DFT results

Formula	Space group	System	Method	Remark	Result
amorphous InGaZnO4 generated with a cooling rate of 270 K/ps	-	In atom (bonded to 5 O; 2.86 Å from the defect) at an O vacancy holding two H (charge 0; as two H on metals; the missing O was bonded to 2 In and 1 Ga; nearest metals Ga at 1.8 Å, In at 2.3 Å, Zn at 2.8 Å, In at 2.9 Å and Zn at 3.5 Å)	HSE06 on r2SCAN geometries	such values missed their lab check, which had only other elements; a learned potential made the glass; includes a lasting rearrangement of the glass; the sign means little, as η is near 1	quadrupole coupling C_Q of ¹¹⁵In 171 MHz
V_O + H near the interface of a-HfO2 on a-InGaZnO4	-	at a depth of 5.7 Å in amorphous HfO2 from interface 1	r2SCAN meta-GGA	one site in one model; a lower structure may be missing; the passivant doesn't stay bonded at the defect; includes a wider rearrangement of the stack; not checked against measurements	passivation reaction energy (negative if exothermic) exchanging atoms with H2 molecules (Fermi level at mid-gap of amorphous InGaZnO4) -1.88 eV
SiO2 on the polar faces of GaN	-	N atom (bonded to 1 Si at 1.84 Å and 3 Ga at 1.97 to 2.06 Å; 2.4 Å from the defect's centre; 0.3 Å into the GaN from the interface at the N face (000-1) of GaN) at interstitial H (charge -1; 2.0 Å into the GaN from the interface at the N face (000-1) of GaN) in a stack	r2SCAN ΔSCF on HSE06 geometries	atoms' shifts narrowly missed their lab check; one small model of the interface	core-level N 1s binding-energy shift (relative to the mean line inside the GaN without the defect) -0.50 eV
gas-phase reaction TiCp2Me2 + H2O → TiCp2Me(OH) + CH4	-	-	r2SCAN-D4//PBE0-D3(BJ)	not checked against measurements; the barrier from the reactants' complex may be much higher	activation enthalpy at 298 K (one step, from separated reactants) 63.5 kJ/mol
disilicon dinitride oxide	No. 36	Ti dopant on a Si site (Ti_Si), charge -2, spin 1, about C1 symmetry, nucleus: Ti with 1 O at 1.91 Å and 3 N at 2.05 to 2.08 Å, part of the defect and with the most spin	HSE06 hybrid DFT	not checked against measurements; this charge is never the stable one; the ground state is unsure	quadrupole coupling eQVzz/h of ⁴⁷Ti -10.5 MHz; field-gradient asymmetry η 0.72
monoclinic hafnium dioxide	-	H interstitial adjacent to a C dopant on an O site (H_i–C_O), charge +3, at a 3-fold site of O, C1 symmetry, local vibrational mode: the 3rd highest of 5, a bend or wag of H across its bond to C	r2SCAN meta-GGA	-	harmonic wavenumber 1174 cm-1; harmonic wavenumber (¹³C in place of ¹²C at the defect's C) 1169 cm-1; harmonic wavenumber (¹⁸O in place of ¹⁶O at an O 1.45 Å from the defect's C) 1170 cm-1
gas-phase ligand-exchange reaction ScCl3 + BH3 → ScHCl2 + BH2Cl	-	-	ωB97X-D3(BJ)	-	Sc-H distance (new bond in the first product) 1.79 Å; Sc-H Mayer bond order (new bond in the first product) 0.96; Hirshfeld charge on the Sc in the first product 0.71 e
amorphous In-Ga-Zn-O (In:Ga:Zn = 2:1:3)	-	In atom (bonded to 7 O at 2.12 to 2.52 Å), pristine structure from quench run 1	r2SCAN with semicore states	such values missed their lab check, which had only other elements; a learned potential made the glass	quadrupole coupling C_Q of ¹¹⁵In -187 MHz